{"compound": "amorphous Al2O3-La2O3-Ta2O5 (molar ratio 60:34:6)", "method": "r²SCAN+rVV10", "remark": "a learned potential made the glass", "isochoric specific heat capacity from harmonic phonons at 500 K [J/(g K)]": 0.558, "isochoric specific heat capacity from harmonic phonons at 600 K [J/(g K)]": 0.581}
{"compound": "amorphous Si67Al33 oxide", "method": "r²SCAN+rVV10", "remark": "a learned potential made the glass", "isochoric specific heat capacity from harmonic phonons at 100 K [J/(g K)]": 0.264, "isochoric specific heat capacity from harmonic phonons at 150 K [J/(g K)]": 0.420, "isochoric specific heat capacity from harmonic phonons at 200 K [J/(g K)]": 0.552, "isochoric specific heat capacity from harmonic phonons at 250 K [J/(g K)]": 0.662, "isochoric specific heat capacity from harmonic phonons at room temperature [J/(g K)]": 0.753, "isochoric specific heat capacity from harmonic phonons at 400 K [J/(g K)]": 0.891}
{"compound": "amorphous HfO2-Al2O3-SiO2-ZrO2 (molar ratio 41.4:18.3:30.8:9.5)", "method": "r²SCAN+rVV10", "remark": "a learned potential made the glass", "isochoric specific heat capacity from harmonic phonons at 100 K [J/(g K)]": 0.155, "isochoric specific heat capacity from harmonic phonons at 150 K [J/(g K)]": 0.242, "isochoric specific heat capacity from harmonic phonons at 200 K [J/(g K)]": 0.315, "isochoric specific heat capacity from harmonic phonons at 250 K [J/(g K)]": 0.373, "isochoric specific heat capacity from harmonic phonons at room temperature [J/(g K)]": 0.418, "isochoric specific heat capacity from harmonic phonons at 400 K [J/(g K)]": 0.482}
{"compound": "amorphous Fe71B21Si8", "method": "r2SCAN", "remark": "a learned potential made the glass", "isochoric specific heat capacity from harmonic phonons at 100 K [J/(g K)]": 0.232, "isochoric specific heat capacity from harmonic phonons at 150 K [J/(g K)]": 0.338, "isochoric specific heat capacity from harmonic phonons at 200 K [J/(g K)]": 0.405, "isochoric specific heat capacity from harmonic phonons at 250 K [J/(g K)]": 0.448, "isochoric specific heat capacity from harmonic phonons at room temperature [J/(g K)]": 0.477, "isochoric specific heat capacity from harmonic phonons at 400 K [J/(g K)]": 0.510}
{"compound": "amorphous Fe63Co26P11", "method": "r2SCAN", "remark": "a learned potential made the glass", "isochoric specific heat capacity from harmonic phonons at 500 K [J/(g K)]": 0.448, "isochoric specific heat capacity from harmonic phonons at 600 K [J/(g K)]": 0.453}
{"compound": "amorphous Ge25S75", "method": "r²SCAN+rVV10", "remark": "a learned potential made the glass", "isochoric specific heat capacity from harmonic phonons at 100 K [J/(g K)]": 0.295, "isochoric specific heat capacity from harmonic phonons at 150 K [J/(g K)]": 0.389, "isochoric specific heat capacity from harmonic phonons at 200 K [J/(g K)]": 0.452, "isochoric specific heat capacity from harmonic phonons at 250 K [J/(g K)]": 0.492, "isochoric specific heat capacity from harmonic phonons at room temperature [J/(g K)]": 0.517, "isochoric specific heat capacity from harmonic phonons at 400 K [J/(g K)]": 0.547}
{"compound": "amorphous Si0.59B0.41O0.68N0.74", "method": "r²SCAN+rVV10", "remark": "a learned potential made the glass; the cells have voids", "isochoric specific heat capacity from harmonic phonons at 500 K [J/(g K)]": 1.05, "isochoric specific heat capacity from harmonic phonons at 600 K [J/(g K)]": 1.14}
{"compound": "amorphous Ge38As31Te31", "method": "r²SCAN+rVV10", "remark": "a learned potential made the glass", "isochoric specific heat capacity from harmonic phonons at 100 K [J/(g K)]": 0.199, "isochoric specific heat capacity from harmonic phonons at 150 K [J/(g K)]": 0.234, "isochoric specific heat capacity from harmonic phonons at 200 K [J/(g K)]": 0.251, "isochoric specific heat capacity from harmonic phonons at 250 K [J/(g K)]": 0.259, "isochoric specific heat capacity from harmonic phonons at room temperature [J/(g K)]": 0.264, "isochoric specific heat capacity from harmonic phonons at 400 K [J/(g K)]": 0.269}
{"compound": "amorphous In2O3-SnO2-ZnO-Al2O3 (molar ratio 52.8:28.3:14.2:4.7)", "method": "r²SCAN+rVV10", "remark": "a learned potential made the glass", "isochoric specific heat capacity from harmonic phonons at 100 K [J/(g K)]": 0.167, "isochoric specific heat capacity from harmonic phonons at 150 K [J/(g K)]": 0.245, "isochoric specific heat capacity from harmonic phonons at 200 K [J/(g K)]": 0.305, "isochoric specific heat capacity from harmonic phonons at 250 K [J/(g K)]": 0.348, "isochoric specific heat capacity from harmonic phonons at room temperature [J/(g K)]": 0.380, "isochoric specific heat capacity from harmonic phonons at 400 K [J/(g K)]": 0.419}
{"compound": "amorphous SiO2-Y2O3 (molar ratio 85.7:14.3)", "method": "r²SCAN+rVV10", "remark": "a learned potential made the glass", "isochoric specific heat capacity from harmonic phonons at 100 K [J/(g K)]": 0.239, "isochoric specific heat capacity from harmonic phonons at 150 K [J/(g K)]": 0.366, "isochoric specific heat capacity from harmonic phonons at 200 K [J/(g K)]": 0.469, "isochoric specific heat capacity from harmonic phonons at 250 K [J/(g K)]": 0.553, "isochoric specific heat capacity from harmonic phonons at room temperature [J/(g K)]": 0.621, "isochoric specific heat capacity from harmonic phonons at 400 K [J/(g K)]": 0.724}
{"compound": "amorphous Sb27Ga17Ge6Te50", "method": "r²SCAN+rVV10", "remark": "a learned potential made the glass", "isochoric specific heat capacity from harmonic phonons at 500 K [J/(g K)]": 0.219, "isochoric specific heat capacity from harmonic phonons at 600 K [J/(g K)]": 0.219}
{"compound": "amorphous HfO2-Al2O3-TiO2 (molar ratio 78.2:11.7:10.1)", "method": "r²SCAN+rVV10", "remark": "a learned potential made the glass", "isochoric specific heat capacity from harmonic phonons at 500 K [J/(g K)]": 0.385, "isochoric specific heat capacity from harmonic phonons at 600 K [J/(g K)]": 0.400}
{"compound": "amorphous GeO2-doped SiO2 (15 mol% GeO2)", "method": "r²SCAN+rVV10", "remark": "a learned potential made the glass; the cells have voids", "isochoric specific heat capacity from harmonic phonons at 500 K [J/(g K)]": 0.884, "isochoric specific heat capacity from harmonic phonons at 600 K [J/(g K)]": 0.941}
{"compound": "amorphous In2O3-SnO2-WO3 (molar ratio 51.5:39.4:9.1)", "method": "r²SCAN+rVV10", "remark": "a learned potential made the glass", "isochoric specific heat capacity from harmonic phonons at 500 K [J/(g K)]": 0.415, "isochoric specific heat capacity from harmonic phonons at 600 K [J/(g K)]": 0.428}
{"compound": "amorphous Fe65P19B16", "method": "r2SCAN", "remark": "a learned potential made the glass", "isochoric specific heat capacity from harmonic phonons at 100 K [J/(g K)]": 0.244, "isochoric specific heat capacity from harmonic phonons at 150 K [J/(g K)]": 0.350, "isochoric specific heat capacity from harmonic phonons at 200 K [J/(g K)]": 0.416, "isochoric specific heat capacity from harmonic phonons at 250 K [J/(g K)]": 0.458, "isochoric specific heat capacity from harmonic phonons at room temperature [J/(g K)]": 0.486, "isochoric specific heat capacity from harmonic phonons at 400 K [J/(g K)]": 0.518}
{"compound": "amorphous PbO/Nb2O5-doped TiO2 (6.3 mol% PbO and 4.7 mol% Nb2O5)", "method": "r²SCAN+rVV10", "remark": "a learned potential made the glass", "isochoric specific heat capacity from harmonic phonons at 500 K [J/(g K)]": 0.704, "isochoric specific heat capacity from harmonic phonons at 600 K [J/(g K)]": 0.730}
{"compound": "amorphous In2O3-GeO2-SiO2 (molar ratio 34.2:34.9:30.9)", "method": "r²SCAN+rVV10", "remark": "a learned potential made the glass", "isochoric specific heat capacity from harmonic phonons at 100 K [J/(g K)]": 0.190, "isochoric specific heat capacity from harmonic phonons at 150 K [J/(g K)]": 0.276, "isochoric specific heat capacity from harmonic phonons at 200 K [J/(g K)]": 0.344, "isochoric specific heat capacity from harmonic phonons at 250 K [J/(g K)]": 0.397, "isochoric specific heat capacity from harmonic phonons at room temperature [J/(g K)]": 0.438, "isochoric specific heat capacity from harmonic phonons at 400 K [J/(g K)]": 0.494}
{"compound": "amorphous Zr50B31Al19", "method": "r2SCAN", "remark": "a learned potential made the glass", "isochoric specific heat capacity from harmonic phonons at 100 K [J/(g K)]": 0.202, "isochoric specific heat capacity from harmonic phonons at 150 K [J/(g K)]": 0.279, "isochoric specific heat capacity from harmonic phonons at 200 K [J/(g K)]": 0.329, "isochoric specific heat capacity from harmonic phonons at 250 K [J/(g K)]": 0.362, "isochoric specific heat capacity from harmonic phonons at room temperature [J/(g K)]": 0.385, "isochoric specific heat capacity from harmonic phonons at 400 K [J/(g K)]": 0.413}
{"compound": "amorphous Si95Zr5 oxynitride with 40% N", "method": "r²SCAN+rVV10", "remark": "a learned potential made the glass; the cells have voids", "isochoric specific heat capacity from harmonic phonons at 100 K [J/(g K)]": 0.210, "isochoric specific heat capacity from harmonic phonons at 150 K [J/(g K)]": 0.355, "isochoric specific heat capacity from harmonic phonons at 200 K [J/(g K)]": 0.482, "isochoric specific heat capacity from harmonic phonons at 250 K [J/(g K)]": 0.591, "isochoric specific heat capacity from harmonic phonons at room temperature [J/(g K)]": 0.683, "isochoric specific heat capacity from harmonic phonons at 400 K [J/(g K)]": 0.823}
{"compound": "amorphous As43Te30Ge27", "method": "r²SCAN+rVV10", "remark": "a learned potential made the glass", "isochoric specific heat capacity from harmonic phonons at 100 K [J/(g K)]": 0.198, "isochoric specific heat capacity from harmonic phonons at 150 K [J/(g K)]": 0.234, "isochoric specific heat capacity from harmonic phonons at 200 K [J/(g K)]": 0.251, "isochoric specific heat capacity from harmonic phonons at 250 K [J/(g K)]": 0.259, "isochoric specific heat capacity from harmonic phonons at room temperature [J/(g K)]": 0.264, "isochoric specific heat capacity from harmonic phonons at 400 K [J/(g K)]": 0.270}
{"compound": "amorphous Te42As29Ge16Si13", "method": "r²SCAN+rVV10", "remark": "a learned potential made the glass", "isochoric specific heat capacity from harmonic phonons at 500 K [J/(g K)]": 0.269, "isochoric specific heat capacity from harmonic phonons at 600 K [J/(g K)]": 0.271}
{"compound": "amorphous C20N6Si74 (2.515 g/cm3)", "method": "r²SCAN+rVV10", "remark": "a learned potential made the glass", "isochoric specific heat capacity from harmonic phonons at 100 K [J/(g K)]": 0.242, "isochoric specific heat capacity from harmonic phonons at 150 K [J/(g K)]": 0.413, "isochoric specific heat capacity from harmonic phonons at 200 K [J/(g K)]": 0.551, "isochoric specific heat capacity from harmonic phonons at 250 K [J/(g K)]": 0.656, "isochoric specific heat capacity from harmonic phonons at room temperature [J/(g K)]": 0.735, "isochoric specific heat capacity from harmonic phonons at 400 K [J/(g K)]": 0.839}
{"compound": "amorphous ZrO2-HfO2-SiO2 (19 mol% HfO2 and 8 mol% SiO2, balance ZrO2)", "method": "r²SCAN+rVV10", "remark": "a learned potential made the glass", "isochoric specific heat capacity from harmonic phonons at 500 K [J/(g K)]": 0.492, "isochoric specific heat capacity from harmonic phonons at 600 K [J/(g K)]": 0.509}
{"compound": "amorphous Se38Ge31Sb31", "method": "r²SCAN+rVV10", "remark": "a learned potential made the glass", "isochoric specific heat capacity from harmonic phonons at 500 K [J/(g K)]": 0.272, "isochoric specific heat capacity from harmonic phonons at 600 K [J/(g K)]": 0.273}